Calculated properties

At the HSE06 hybrid DFT level, BaCaO9Sr2Ta2 (P-3m1) (remark: doubtful: it includes the strain energy of another functional's geometry) shows an energy of mixing from Ba3CaTa2O9 and Sr3CaTa2O9 in the P-3m1 structure of 8.793 meV/atom.